First-principles data

We ran r2SCAN+rVV10 on Rb₄AuBrCl₂ [I4/mmm, #139] and found that its field gradient Vzz (Br) is -0.141 ×10²¹ V/m², its field gradient's asymmetry (Br) is 0.00, its quadrupole coupling size (Br) is 1.05 MHz, its highest NQR line (Br) is 0.525 MHz, its field gradient Vzz (Cl) is 0.054 ×10²¹ V/m² and its field gradient's asymmetry (Cl) is 0.00.
When TlV₂SbO₈ [Pnma, #62] is calculated with r2SCAN, the field gradient Vzz (Tl) is -4.59 ×10²¹ V/m², the field gradient's asymmetry (Tl) is 0.46, the field gradient Vzz (Sb) is 1.24 ×10²¹ V/m², the field gradient's asymmetry (Sb) is 0.25, the quadrupole coupling size (Sb) is 16.2 MHz and the highest NQR line (Sb) is 4.81 MHz.
When Hf₂Ti₃Zn₃ [Pmmm, #47] is calculated with r2SCAN, the field gradient Vzz (Hf) is 2.01 ×10²¹ V/m², the field gradient's asymmetry (Hf) is 0.21, the quadrupole coupling size (Hf) is 164 MHz and the highest NQR line (Hf) is 35.0 MHz.
When Pt₆Cu₅P [C2/m, #12] is calculated with r2SCAN, the field gradient Vzz (P) is -2.16 ×10²¹ V/m² and the field gradient's asymmetry (P) is 0.61.
When BaRuF₆ [R3̄m, #166] is calculated with r2SCAN, the field gradient Vzz (Ba) is 4.69 ×10²¹ V/m², the field gradient's asymmetry (Ba) is 0.72, the quadrupole coupling size (Ba) is 26.8 MHz, the highest NQR line (Ba) is 14.5 MHz, the field gradient Vzz (Ru) is 24.7 ×10²¹ V/m² and the field gradient's asymmetry (Ru) is 0.46.
When Ca₄Pt₂Cu [R3̄m, #166] is calculated with r2SCAN, the field gradient Vzz (Cu) is 0.15 ×10²¹ V/m², the field gradient's asymmetry (Cu) is 0.00, the quadrupole coupling size (Cu) is 0.790 MHz and the highest NQR line (Cu) is 0.395 MHz.
When Ag₂Zn₂Al [C2/c, #15] is calculated with r2SCAN, the field gradient Vzz (Ag) is -0.92 ×10²¹ V/m², the field gradient's asymmetry (Ag) is 0.63, the field gradient Vzz (Zn) is 0.91 ×10²¹ V/m², the field gradient's asymmetry (Zn) is 0.99, the quadrupole coupling size (Zn) is 2.69 MHz and the highest NQR line (Zn) is 0.712 MHz.
When Ce₄N₂Te₂Se [C2/m, #12] is calculated with r2SCAN+rVV10, the field gradient Vzz (Se) is 4.16 ×10²¹ V/m² and the field gradient's asymmetry (Se) is 0.87.
When Ni2Al2Se5 [P-3m1] is calculated with r2SCAN+rVV10, the field gradient Vzz (Ni) is 1.46 ×10²¹ V/m², the field gradient's asymmetry (Ni) is 0.00, the quadrupole coupling size (Ni) is 5.70 MHz, the highest NQR line (Ni) is 2.85 MHz, the field gradient Vzz (Al) is -2.32 ×10²¹ V/m² and the field gradient's asymmetry (Al) is 0.00.
We ran r2SCAN on Sr₂Pd₃AlSn₄ [P4̄m2, #115] and found that its field gradient Vzz (Sr) is 2.86 ×10²¹ V/m², its field gradient's asymmetry (Sr) is 0.39, its quadrupole coupling size (Sr) is 21.1 MHz, its highest NQR line (Sr) is 3.47 MHz, its field gradient Vzz (Al) is -1.24 ×10²¹ V/m² and its field gradient's asymmetry (Al) is 0.00.
We ran r2SCAN on InAsO₄ [Pnma, #62] and found that its field gradient Vzz (In) is -13.2 ×10²¹ V/m², its field gradient's asymmetry (In) is 0.94, its quadrupole coupling size (In) is 246 MHz, its highest NQR line (In) is 37.8 MHz, its field gradient Vzz (As) is -3.83 ×10²¹ V/m² and its field gradient's asymmetry (As) is 0.86.
We ran r2SCAN on ScHf₅Co₆ [Immm, #71] and found that its field gradient Vzz (Sc) is -0.16 ×10²¹ V/m², its field gradient's asymmetry (Sc) is 0.59, its quadrupole coupling size (Sc) is 0.828 MHz and its highest NQR line (Sc) is 0.171 MHz.
When Y₂Zr₄Ga₃N₃ [C2/c, #15] is calculated with r2SCAN, the field gradient Vzz (Y) is 4.13 ×10²¹ V/m² and the field gradient's asymmetry (Y) is 0.10.
When CsK₂CoH₆ [R3̄, #148] is calculated with r2SCAN, the field gradient Vzz (Cs) is 3.72 ×10²¹ V/m², the field gradient's asymmetry (Cs) is 0.00, the quadrupole coupling size (Cs) is 0.309 MHz, the highest NQR line (Cs) is 0.066 MHz, the field gradient Vzz (K) is -0.52 ×10²¹ V/m² and the field gradient's asymmetry (K) is 0.00.
We ran r2SCAN on LiBeP [P4/nmm] and found that its field gradient Vzz (Li) is -0.016 ×10²¹ V/m², its field gradient's asymmetry (Li) is 0.00, its quadrupole coupling size (Li) is 0.016 MHz, its highest NQR line (Li) is 0.008 MHz, its field gradient Vzz (Be) is -0.048 ×10²¹ V/m² and its field gradient's asymmetry (Be) is 0.00.
We ran r2SCAN+rVV10 on Na2SmBiSe4 [P2/m] and found that its field gradient Vzz (Bi) is 3.90 ×10²¹ V/m², its field gradient's asymmetry (Bi) is 0.28, its quadrupole coupling size (Bi) is 39.8 MHz and its highest NQR line (Bi) is 6.58 MHz.